formula & symmetry & case & theory & remark & result \\
\hline
pyrite-type RuS2 & Pa-3 & - & r2SCAN+D3(BJ) & - & K$_{0}$ 190 GPa \\
FeNb$_{2}$Se$_{6}$ & C2/m & - & r2SCAN+rVV10 & - & calculated band gap E$_{g}$ 0.0 eV \\
Pb$_{5}$HgS$_{6}$ & C2/m & +1.6% biaxial strain in the (001) plane & DFT-PBEsol & - & atomic volume 25 Å³ per atom \\
HfZr$_{2}$NiSi$_{4}$ & Pm & -1.5% biaxial strain in the (010) plane & DFT-PBEsol & - & density of states within about 0.2 eV of the Fermi energy 0.488 states/eV per atom; E$_{strained}$ − E$_{unstrained}$ 4.573 meV per atom; direction-averaged in-plane stress σ$_{ip}$ (positive for tension) -3.099 GPa \\
NbMoSi & Pnma & - & DFT-PBEsol & - & atomic volume 15 Å³ per atom \\
Ti6NbAl5 & Cmmm & +2.4% biaxial strain in the (010) plane, other dimensions held & DFT-r2SCAN & - & E$_{strained}$ − E$_{unstrained}$ 16.60 meV per atom; direction-averaged in-plane stress σ$_{ip}$ (positive for tension) 6.393 GPa \\
Al$_{3}$PO$_{7}$ & R3m & - & DD-r2SCANH & - & calculated minimum direct band gap 9.583 eV \\
Zn4HfGeO8 & C2/m & - & DFT-HSE06 & - & volumetric mass density 6.801 g/cc; mean nearest-neighbour distance 1.954 angstrom; cell length a 10.48 angstrom; b-axis lattice constant 5.961 angstrom; c-axis length 6.081 angstrom; lattice angle β of the conventional cell 124.6 deg \\
Li$_{2}$RbBrCl$_{2}$ & Immm & +0.8% uniaxial strain along [010] & TASK & - & calculated band gap E$_{g}$ 8.2 eV \\
CsLiTeBr$_{4}$Cl$_{2}$ & C2 & at 4 GPa & GLLB-SC & - & m$_{e}$* 1.01 m₀ \\
K$_{4}$RuO$_{4}$ & C2/m & - & DFT-PBEsol & doubtful: the gap is so narrow that the bands may be inverted & m$_{e}$* 4.26 m₀ \\
Sr2Sc2O5 & P4/mmm & -0.75% biaxial strain in the (100) plane & DFT-PBEsol & - & atomic volume 14 Å³ per atom \\